Computed values

Task: estimate the r²SCAN+U result for monoclinic CoO₄Sb in P2/c, #13.
Answer: volumetric mass density 6.76 g/cc and formation energy ΔEcp relative to the most competing phases 59 meV per atom

Q: What does HSEsol give for HfNBr in Pmmn?
A: The computed Eg^dir is 3.16 eV, the volumetric mass density is 6.93 g/cc and the formation energy ΔEcp relative to the most competing phases is 17 meV per atom.

Q: What does r²SCAN+rVV10 give for monoclinic AgSbSe₄Tl₂ in C2/c, #15?
A: The magnetic moment is 0.00 μ_B/atom.

Task: estimate the r²SCAN+rVV10 result for orthorhombic CaI₃Sr in Cmc2₁, #36.
Answer: magnetic moment 0.00 μ_B/atom

Task: estimate the r²SCAN result for monoclinic As₂NaO₇Sc in C2, #5.
Answer: volumetric mass density 3.81 g/cc, formation energy ΔEcp relative to the most competing phases -31 meV per atom and E_coh 4.91 eV per atom

Task: estimate the r²SCAN+U result for monoclinic lithium cobalt phosphate in Pc, #7 (element: Li).
Answer: energy above hull after full Li removal 81 meV per atom

Q: What does r²SCAN+U+rVV10 give for cubic Cl₆MnRb₂ in Fm3̄m, #225?
A: The volumetric mass density is 3.13 g/cc and the formation energy ΔEcp relative to the most competing phases is -36 meV per atom.

Task: estimate the HSE result for CaPb2Br6 in R-3m.
Answer: computed bandgap 3.52 eV